| Formula | Case | Theory | Remark | Result |
|---|---|---|---|---|
| gaseous AuCl2 | name: gold dichloride | r²SCAN-D4//ωB97X-D3(BJ) | not checked against measurements; a ground state's spin is unsure | adiabatic ionisation potential (AIP) 10.45 eV |
| gaseous RuOBr | name: bromooxoruthenium | B2GP-PLYP-D3(BJ)//ωB97X-D3(BJ) | not checked against measurements; a ground state's spin is unsure | adiabatic ionisation potential (AIP) 8.69 eV; AEA 2.42 eV |
| gaseous CCl3Br | name: bromotrichloromethane | r²SCAN-D4//ωB97X-D3(BJ) | not checked against measurements | adiabatic ionization energy (cation is a weakly bound complex of fragments) 9.93 eV; AEA 1.71 eV; vertical detachment energy (VDE) of the anion 2.83 eV |
| gaseous Mo(NtBu)Me2 | name: (tert-butylimido)dimethylmolybdenum | B2GP-PLYP-D3(BJ)//ωB97X-D3(BJ) | not checked against measurements | adiabatic ionisation potential (AIP) 6.10 eV; vertical EA 0.76 eV |
| gaseous NiF3 | name: nickel trifluoride | CCSD(T)//ωB97X-D3(BJ) | not checked against measurements; a ground state's spin is unsure | adiabatic ionisation potential (AIP) 13.60 eV |
| gaseous PtHMe2 | name: hydridodimethylplatinum | ωB97M-V//ωB97X-D3(BJ) | not checked against measurements | adiabatic ionisation potential (AIP) 6.94 eV |
| gaseous Co(CO)2(NO)(N2) | name: dicarbonyl(dinitrogen)(nitrosyl)cobalt | B2GP-PLYP-D3(BJ)//ωB97X-D3(BJ) | not checked against measurements | adiabatic ionisation potential (AIP) 7.42 eV; vertical EA 0.06 eV; adiabatic electron affinity (anion is a weakly bound complex of fragments) 1.05 eV; vertical photodetachment energy of the anion (loosely associated fragments) 1.87 eV |
| gaseous GaHCl2 | name: dichlorohydridogallium | ωB97M-V//ωB97X-D3(BJ) | not checked against measurements | adiabatic ionisation potential (AIP) 10.91 eV; vertical EA 0.07 eV; AEA 1.27 eV; vertical detachment energy (VDE) of the anion 2.48 eV |
| gaseous Ru(OAc)3 | name: tris(acetato)ruthenium | ωB97M-V//ωB97X-D3(BJ) | not checked against measurements | adiabatic ionisation potential (AIP) 8.25 eV; vertical EA 1.57 eV; AEA 1.98 eV; vertical detachment energy (VDE) of the anion 2.29 eV |
| gaseous ZnEt(CF3) | name: ethyl(trifluoromethyl)zinc | B2GP-PLYP-D3(BJ)//ωB97X-D3(BJ) | not checked against measurements | adiabatic ionisation potential (AIP) 9.20 eV; AEA 0.16 eV; vertical detachment energy (VDE) of the anion 1.12 eV |
| gaseous GaMe2Cl | name: chlorodimethylgallium | PBE0-D3(BJ)//ωB97X-D3(BJ) | not checked against measurements | adiabatic ionisation potential (AIP) 9.27 eV; AEA 0.43 eV; vertical detachment energy (VDE) of the anion 1.45 eV |
| gaseous NBr3 | name: nitrogen tribromide | r²SCAN-D4//ωB97X-D3(BJ) | not checked against measurements | adiabatic ionisation potential (AIP) 8.93 eV; vertical EA 1.93 eV; AEA 2.82 eV; vertical detachment energy (VDE) of the anion 3.40 eV |
| gaseous TaI5 | name: tantalum pentaiodide | r²SCAN-D4//ωB97X-D3(BJ) | not checked against measurements | first adiabatic ionization energy (cation relaxes to a rearranged structure) 8.07 eV; AEA 2.88 eV |
| gaseous Ta(tBu)Cl3 | name: (tert-butyl)trichlorotantalum | ωB97M-V//ωB97X-D3(BJ) | not checked against measurements | first adiabatic ionization energy (cation relaxes to a rearranged structure) 6.57 eV |
| gaseous SF | name: sulfur monofluoride | CCSD(T)//ωB97X-D3(BJ) | - | adiabatic ionisation potential (AIP) 10.12 eV; AEA 2.23 eV |
| gaseous GeHF | name: fluorogermylene | PBE0-D3(BJ)//ωB97X-D3(BJ) | not checked against measurements | adiabatic ionisation potential (AIP) 9.66 eV; vertical EA 0.91 eV; AEA 1.02 eV; vertical detachment energy (VDE) of the anion 1.09 eV |